DFT results

With r2SCAN+rVV10, we obtain for Fd-3m HfW2(111) on P-3m1 CaMg2Sb2(0001) (remark: this method failed a lab check: work of separation) a W_sep of 2.68 J m⁻².
Calculations on the TiSe(10-10)/TiO2(101) [I41/amd] interface with r2SCAN+rVV10 yield a shortest film–substrate distance of 1.82 angstrom and a dipole potential step across the interface of -1.01 eV.
With DFT-r2SCAN, we obtain for NiSi2 on Si(110), with segregated La a specific interface energy γi of 0.49 J m⁻².
With DFT-r2SCAN, we obtain for a crystalline Ni3W/amorphous ZrO2 gate stack, interfacial oxygen 2 nm⁻² (remark: a learned potential made the glass; this method failed its lab check) an effective work function of 4.270 eV.
Calculations on the GaN–amorphous Y0.7La0.3O1.5 interface with dielectric-dependent PBE0 (remark: a learned potential made the glass) yield a theoretical gate dielectric bandgap of 5.429 eV.
With DFT-r2SCAN, we obtain for crystalline MoVC2 on amorphous Al2O3 with 4.5 O/nm² between them (remark: a learned potential made the glass; this method failed its lab check) an effective work function of 4.382 eV.
With r2SCAN+rVV10, we obtain for the Sc2Se3(001)/SnS2(0001) interface a W_sep of 0.29 J m⁻², a shortest film–substrate distance of 3.01 angstrom and a dipole potential step across the interface of -0.03 eV.
With DFT-HSE06, we obtain for interfacial Zn occupying Al or In lattice sites in the In0.5Al0.5As/InP(001) heterostructure (sheet concentration of 1.43×10¹⁴ atoms/cm²) a segregation energy from bulk InP of -0.14 eV, a segregation energy from bulk In0.5Al0.5As of -0.01 eV and a partitioning energy (bulk In0.5Al0.5As minus bulk InP) of -0.14 eV.
Calculations on the SrTl(111)/hexagonal La(0001) interface with r2SCAN+rVV10 yield a W_sep of 1.61 J m⁻², a shortest film–substrate distance of 3.13 angstrom and a work function difference (SrTl minus La) of 0.17 eV.
Calculations on Te substituting for N at the TiN(111)/GaN(10-10) interface (sheet concentration of 3.03×10¹⁴ atoms/cm²) with DFT-r2SCAN (remark: the contact is strongly strained; the reference site may not be converged; a lone dopant may differ; an idealized interface; this method failed its lab check on Si and Ge) yield a segregation energy from bulk GaN of -3.82 eV, a segregation energy from bulk TiN of -5.32 eV and a partitioning energy (bulk TiN minus bulk GaN) of 1.50 eV.
With DFT-r2SCAN, we obtain for the PtSn4/6H-SiC(000-1) interface a specific interface energy γi of 1.61 J m⁻².
Calculations on P6/mmm TiB2(0001) on P63/mmc SrIn2P2(0001) with r2SCAN+rVV10 (remark: this method failed a lab check: work of separation) yield a W_sep of 3.01 J m⁻².
With DFT-r2SCAN, we obtain for a crystalline IrNi/amorphous HfSiO4 gate stack, interfacial oxygen 4.5 nm⁻² (remark: a learned potential made the glass) a Φm of the separated electrode of 5.874 eV and a work per unit area to separate the interface without relaxation of 1.019 J m⁻².
With r2SCAN+rVV10 with HSE06 band edges, we obtain for Si(111)/rhombohedral InSe(0001) a ΔEv (Si relative to InSe) of -0.56 eV and a ΔEc (Si relative to InSe) of -0.57 eV.
Calculations on Pt(001) on a SnO(001) (litharge structure) substrate with r2SCAN+rVV10 yield an equilibrium interfacial distance d0 of 2.03 angstrom.
Calculations on the Sc2C(0001)/BaZrN2(001) interface with r2SCAN+rVV10 yield a shortest film–substrate distance of 4.33 angstrom and a dipole potential step across the interface of 1.80 eV.